{"compound": "α-alumina", "space_group": "No. 167", "system": "defect pair of aluminum-site gallium and a copper interstitial defect (Ga_Al–Cu_i), charge +3, spin 1, about C1 symmetry, nucleus: O with 1 Cu at 1.92 Å and 4 Al at 1.92 to 2.12 Å, 1.92 Å from the atom with the most spin", "method": "DD-PBE0 on HSE06 geometries", "isotropic hyperfine parameter a for ¹⁷O [MHz]": -19.9, "¹⁷O dipolar hyperfine coupling T (A∥ = a_iso + 2T) [MHz]": -14.8, "¹⁷O quadrupolar coupling constant C_Q [MHz]": -3.49, "integrated spin magnetization in the atom's Voronoi volume [electrons]": 0.153}
{"compound": "monoclinic ZrO2", "space_group": "P21/c", "system": "Sn on Zr's site, charge -1, spin 1/2, about C1 symmetry, nucleus: O with 3 Zr at 2.12 to 2.21 Å, 2.53 Å from the atom with the most spin", "method": "DD-PBE0 on HSE06 geometries", "remark": "this charge is never the stable one", "isotropic hyperfine parameter a for ¹⁷O [MHz]": -30.7, "¹⁷O dipolar hyperfine coupling T (A∥ = a_iso + 2T) [MHz]": -5.34, "¹⁷O quadrupolar coupling constant C_Q [MHz]": 0.90, "integrated spin magnetization in the atom's Voronoi volume [electrons]": 0.045}
{"compound": "ferroelectric orthorhombic hafnium oxide", "system": "defect pair of oxygen-site nitrogen and hafnium-site tantalum (N_O–Ta_Hf), charge +1, spin 1/2, on the O site with 3 Hf at a mean 2.10 Å, about C1 symmetry, nucleus: O with 1 Ta at 2.14 Å and 3 Hf at 2.16 to 2.28 Å, 2.63 Å from the atom with the most spin", "method": "r2SCAN on HSE06 geometries", "remark": "the electron may be partly the host's own; in a test radical the isotropic part was over 25% off the all-electron value", "isotropic hyperfine parameter a for ¹⁷O [MHz]": -19.4, "¹⁷O dipolar hyperfine coupling T (A∥ = a_iso + 2T) [MHz]": -7.71}